Simulation summary

[r²SCAN molecular dynamics] InGaZnO4, O PKA, layered Ga/Zn-ordered structure (b < a < c), PKA bonded to 1 Ga and 3 In, 182-atom supercell at 0 K, recoil along [1 -0.25 -0.31], 65° from aiming at a bonded neighbour, passing 0.7 Å from the O atom 4.5 Å ahead, one trajectory after a 13.1 eV recoil (remark: may be off, as a trajectory didn't conserve energy well): kinetic energy of the primary knock-on atom at 314.15 fs = 0.31 eV
[DFT-HSE06] wurtzite GaN (P63mc), Mn on Ga's site next to Si on Ga's site, in its lowest form at each charge (remark: not checked against measurements): minimum eigenvalue of the elastic dipole tensor P(q = +1), electron chemical potential at the VBM (positive for a defect that expands the host) = -9.7 eV, intermediate principal component of the defect elastic dipole in charge state +1, Fermi energy at the valence-band maximum, positive for a defect that expands the host = -3.1 eV, highest principal component of the elastic dipole tensor, P_max (charge state +1, Fermi level at the valence band maximum, positive for expansion of the host) = -1.1 eV
[harmonic transition-state theory on optB88-vdW//rev-vdW-DF2] reaction Ru(Me-amd)2(CO)2* → Ru(Me-amd)(CO)2* + Me-amd* on Ru(10-15) precovered with 10.6 B per nm², 1.69 nm² cell, Me-amd: N,N'-dimethylacetamidinate (remark: the same calculation in rev-vdW-DF2 missed its lab check on clean surfaces' barriers; the surface itself rearranges; a bond is so stretched that an adsorbate may be little more than its pieces; the search may have missed a lower arrangement of the layer; only an estimate, as no saddle converged; may be too fast, as any rise to the separated fragments isn't counted): log10 of the forward rate coefficient in s⁻¹ at 200 °C = 10.0, log10 of the forward rate coefficient in s⁻¹ at 300 °C = 10.4, log10 of the forward rate coefficient in s⁻¹ at 400 °C = 10.7
[r²SCAN with semicore states] amorphous gallium-zinc oxide (2:1 Ga:Zn), Zn atom (bonded to 6 O at 1.98 to 2.47 Å), quenched sample no. 3, free of defects (remark: such values missed their lab check; a learned potential made the glass): QCC C_Q for Zn-67 = 19.6 MHz
[r²SCAN on HSE06 geometries] wurtzite AlN (P6_3mc), Hf_{Al}-O_{N} pair, charge -1, spin 1/2, about Cs symmetry, nucleus: N with 3 Al at 1.86 to 1.89 Å and 1 Hf at 2.09 Å, 2.09 Å from the atom with the most spin, mean of 2 alike: ¹⁴N quadrupole coupling constant e²qQ/h = -0.80 MHz, net unpaired spin inside the atomic Voronoi polyhedron = 0.044 electrons
[transition-state theory on RPBE//r²SCAN+rVV10] otherwise clean Si(001)-2×1 under +1.5% in-plane strain, reaction SiH2* → SiH* + H* (decomposition of an adsorbed fragment; the group's H moves to a surface Si atom that is two bonds from its site) bridging the two atoms of one dimer (Si and Si), in-plane supercell area 2.44 nm² (remark: r2SCAN+rVV10 missed its lab check on barriers; the path was followed in a higher electronic state): log10 of the rate constant in s⁻¹ at 400 °C = 5.6, log10 of the rate constant in s⁻¹ at 600 °C = 7.3, log10 of the rate constant in s⁻¹ at 800 °C = 8.4, log10 of the rate constant in s⁻¹ at 1000 °C = 9.1
[optB86b-vdW on r²SCAN geometries] Ti3SiC2 (P6_3/mmc), interstitial Ag (Ag_{i}) diffusion (remark: not checked against measurements): migration energy in the (001) plane = 0.07 eV, highest saddle-point energy along the Ag diffusion path relative to bulk Ag = 2.37 eV
[HISS] HfZrO4 (Pc), V_{O}-H_{i} pair, O site, 1 Hf + 2 Zr neighbours at a mean 2.11 Å, net moment 1 μB at charge -2 and 0 μB at charge -3 (remark: the host itself traps this carrier about as well; this method missed its lab check): (2-/3-) level relative to the valence band maximum = 6.16 eV, (2-/3-) level's depth below the conduction band minimum = 0.33 eV
[rev-vdW-DF2] bare Ir(111) surface, ordered monolayer of the alcohol C12H26O (R-OH → RO* + ½ H2, R = dodecyl), 3.93 molecules/nm², 1 per cell (remark: this kind of calculation missed its lab check; such tilts were far too large): angle between the chain axis and the surface normal = 48 degrees
[DFT-r2SCAN] zinc-blende ZnS (F-43m), Pb on Zn's site, charge 0: S Bader charge averaged over 4 atoms located 2.7 Å from the center of the defect = -0.96 e, Zn Bader charge averaged over 11 atoms located 3.9 Å from the center of the defect = 0.94 e, S Bader charge averaged over 4 atoms located 4.5 Å from the center of the defect = -0.94 e, q_Bader(Zn) for one atom 5.4 Å from the defect center = 0.94 e
[r²SCAN molecular dynamics] aminated monoclinic HfO2(001), with 3.8 bridging NH2 and 3.8 bridging OH per nm², after adding 3.8 HF per nm², one impact of a neutral 25 eV Ar atom, target at 0 K, bombarded at normal incidence, line of incidence 0.12 Å from F (0.3 Å above the surface) and 1.94 Å from Hf (0.8 Å deep), depth zero at the highest host atom, negative on the vacuum side (remark: the total energy wasn't well conserved; one trajectory, not a mean): kinetic energy of the substrate at t = 1.2 fs = 0.00 eV, kinetic energy of the substrate at t = 7.1 fs = 0.00 eV, kinetic energy of the substrate at t = 13 fs = 0.01 eV, kinetic energy of the substrate at t = 19 fs = 0.65 eV, kinetic energy of the substrate at t = 22.7 fs = 4.36 eV, kinetic energy of the substrate at t = 29.2 fs = 12.54 eV
[HISS] near-interface oxygen interstitial in a-Al2O3/bixbyite-In2O3(001), 0.0 Å into the amorphous Al2O3 from interface 2, bonded to 1 Al + 1 In + 1 O at charge +2, bonded to 4 In at charge -2 (remark: one site in one model; not converged with the cell's size; the same calculation in HSE06 missed its lab check): effective correlation energy U for defect charge q = +1 = -0.85 eV
[r²SCAN on HSE06 geometries] ZB GaAs, Se_{As}-V_{Ga} pair, charge -1, spin 1/2, about Cs symmetry, nucleus: Ga with 4 As at 2.43 to 2.47 Å, 2.43 Å from the atom with the most spin, mean of 2 alike (remark: probably depends on the cell's size): net unpaired spin inside the atomic Voronoi polyhedron = 0.006 electrons
[rev-vdW-DF2] reaction Cu(hfac)(vtms)(g) + 1/2 CH3CH2OH(g) → Cu(s) + Hhfac(g) + vtms(g) + 1/2 CH3CHO(g), Hhfac: hexafluoroacetylacetone (enol), hfac: hexafluoroacetylacetonate, vtms: vinyltrimethylsilane, SiC5H12 (remark: this method missed its lab check, putting depositions too far uphill): electronic reaction energy ΔEr = 0.41 eV, ΔG_rxn (200 °C, each gas at 1 bar) = -0.56 eV, ΔG_rxn (300 °C, each gas at 1 bar) = -0.74 eV, ΔG_rxn (400 °C, each gas at 1 bar) = -0.92 eV
[DFT-r2SCAN] amorphous In-Ga oxide (In:Ga = 3:1), In atom (bonded to 6 O; 3.72 Å from the defect) at an O vacancy holding two H (charge +2; as one H on metal and a hydroxyl; the missing O was bonded to 3 In and 1 Ga; nearest metals In at 2.1 Å, Ga at 2.2 Å, In at 2.2 Å, In at 2.5 Å and In at 3.4 Å) (remark: such values missed their lab check, which had only other elements; a learned potential made the glass): QCC C_Q for In-115 = 167 MHz, electric-field-gradient (EFG) asymmetry η = 0.59
[DFT-r2SCAN] TiB2 (P6/mmm), N migration by the interstitial mechanism, at the highest saddle for diffusion within the (001) plane, N next to 1 B: shortest N-B interatomic distance = 1.43 angstrom, shortest distance from N to any B site of the undistorted host lattice = 1.17 angstrom, nitrogen hopping distance = 0.51 angstrom
[DFT-r2SCAN] Nb (Im-3m), Cl–vacancy complex, Cl adjacent to 5 Nb, relative to the vacancy-free host and Cl2 gas (remark: not checked against measurements): solution energy without ZPE correction = 0.90 eV, solution energy E_sol including zero-point energy = 0.92 eV
[DD-PBE0 on HSE06 geometries] zinc-blende InP, point defect Mn_{In}, charge -1, spin 5/2, about Td symmetry, nucleus: P with 1 Mn at 2.48 Å and 3 In at 2.54 Å, 2.48 Å from the atom with the most spin, mean of 4 alike: net unpaired spin inside the atomic Voronoi polyhedron = 0.030 electrons
[r²SCAN with half a core hole] amorphous indium-gallium oxide (2:1 In:Ga), O atom (neighbours Ga at 2.00 Å (which has 6 O), In at 2.09 Å (6 O), In at 2.14 Å (6 O), In at 2.24 Å (6 O)), pristine structure from quench run 3, 1 eV line broadening, absolute energy scale set by the measured peak of ZnO (remark: not checked against measurements; a learned potential made the glass): X-ray absorption cross-section σ at O K-edge peak 1 of 2 = 0.92 Mb, σ_peak (O K-edge, 2nd of 2 peaks) = 1.04 Mb
[r²SCAN ΔSCF] rhombohedral LaAlO3, N_{O}-Si_{Al} pair, charge 0, atom: Al with 5 O at 1.91 to 1.94 Å and 1 N at 1.95 Å, 2.0 Å from the defect (remark: such values missed their lab check, which had only other elements): ΔEB(Al 2p) relative to the perfect crystal = -0.23 eV, initial-state component of the aluminum 2p XPS chemical shift, referenced to the defect-free host = -0.15 eV, final-state relaxation contribution to the Al 2p BE shift from the perfect-lattice value = -0.08 eV
[HSE06-D3(BJ) on r²SCAN+rVV10 geometries] one H2O molecule on free-standing graphene with a six-atom hole (one ring), dissociated and chemisorbed (remark: one such state, which may not be the lowest): m_opp,max within the PAW sphere = 0.56 μB, largest on-site moment in the PAW sphere, magnitude = 0.56 μB
[r²SCAN+rVV10] Ce-substituted ZrO2 (monoclinic, P21/c) with a Ce cation fraction of 6.25%, coherent with the (001) plane of the polar phase at +3% biaxial strain, in its own most stable orientation, one SQS supercell (Zr30Ce2O64): average length of bonds to Ce = 2.259 angstrom
[ωB97M-V/SMD//B3LYP-D4] INT3 for the aqueous F⁻ cleavage of the Si-Ge bond in the SiH2(GeH3)-GeH3 cluster model of SiGe, 1 further explicit water, etchant at 1 mol/L, associative path; at this point: with the bond broken and a new group on the center: intrinsic atomic orbital (IAO) charge on the Si center = 0.93 e, charge of the departing Ge atom in the intrinsic atomic orbital basis = -0.41 e
[r²SCAN+rVV10//rev-vdW-DF2] the reaction CH3OH* → CH3* + OH* on Rh(211) precovered with 5.6 Cl per nm², 1.07 nm² cell (remark: not checked against measurements; the slab's lower magnetic state isn't used): reaction energy with each species adsorbed separately = 0.17 eV
[DD-r²SCAN] cubic Sc2O3 (Ia-3), Al on Sc's site next to N on O's site, in its lowest form at each charge (remark: the pair may not be bound; not checked against measurements): (0/-) level relative to the valence band maximum = 3.13 eV, pressure coefficient of the (0/-1) charge transition level with respect to the valence band edge = 7 meV/GPa, pressure coefficient of the depth of the (0/-1) charge transition level below the conduction band edge = 1 meV/GPa
[rev-vdW-DF2] reaction of 1,3-cyclohexadiene (chd*) to cyclo[CH2CHCHCHCHCH]* + H* on CH2CHCH2-covered Mo(110) with 2.7 CH2CHCH2 per nm², 1.12 nm² cell, chd: 1,3-cyclohexadiene (remark: this method missed its lab check on clean surfaces' barriers; the layer rearranges into a higher form than its reference, and a lower one may exist; any barrier to entering the layer is left out): Ea,app (from the gas-phase reactant) = -1.62 eV
[optB88-vdW//rev-vdW-DF2] HfCp2Cl2 adsorbed on Si-terminated HfSi(210) (axes b < c < a) (remark: the same calculation in rev-vdW-DF2 missed its lab check): surface binding energy of the adsorbate, Eb (negative if bound) = -2.07 eV, E_f (vs. Hf(s), CH4(g), HCl(g), H2(g)) = 4.42 eV
[DFT-HSE06] cassiterite (SnO2), point defect Rh_{Sn}, lowest formation energy configuration for each q (remark: the supercell may bias an open shell's anisotropy; not checked against measurements): biaxial strain coefficient of the formation energy ((001) plane, tensile strain positive) in charge state +1, Fermi energy at the valence-band maximum = 104 meV/%, linear coefficient of E_f(ε) for uniaxial stress in the [100] direction, ε > 0 in tension, charge state +1, εF at the VBM = 22 meV/%
[r²SCAN+rVV10] amorphous SiO2 surface model (OH coverage = 4.1 nm⁻²), band of the Si-O stretch of OH bonded to Si (3 modes per cell) at the reacting site before the step O-H* + Si(nPr)(OMe)3 → O-Si(nPr)(OMe)2* + MeOH, 1.5 nm² per periodic cell (remark: such values missed their lab check in r2SCAN+rVV10; one small patch, and a learned potential made the glass; less sure, as it couples to atoms that were held): harmonic freq. (intensity-weighted avg.) = 953 1/cm, harmonic wavenumber with deuterium substituted for hydrogen = 945 1/cm
[RPBE on rescaled r²SCAN geometries] excess helium atom in a-MoN, not ZPE-corrected, mean across cells (remark: not checked against measurements; a learned potential made the glass): E_sol at the most favorable site per atom, from gaseous He = 1.15 eV
[DFT-r2SCAN] amorphous indium-zinc oxide (1:1 In:Zn), O atom (bonded to 1 In and 2 Zn; 3.27 Å from the defect) at an O vacancy holding one H (charge -1; as H on metal; the missing O was bonded to 1 In and 2 Zn; nearest metals Zn at 1.7 Å, Zn at 1.9 Å, In at 2.1 Å, Zn at 3.3 Å and Zn at 3.5 Å) (remark: not checked against measurements; a learned potential made the glass; it may ionize in a larger cell; metals trap two of the electrons, and in HSE06 such forms are almost never as stable as charge +1; without the cell's charged background, about 0.2 eV higher per unit of positive charge; with the core hole its sign may differ): initial-state contribution to the O 1s binding energy shift from the average over O atoms in the defect-free film = -0.34 eV, initial-state ΔBE(O 1s) vs. the same atom without the defect = 0.06 eV
[r²SCAN+rVV10] single Bi adatom on bare C54-TiSi2(001), including reactions with the surface (remark: this method missed its lab check; it reacts with the surface, and a lower structure may well be missing; the thin slab distorts; the surface is metastable, as it has a lower form): E_bind vs. free atom (> 0 if bound) = 3.66 eV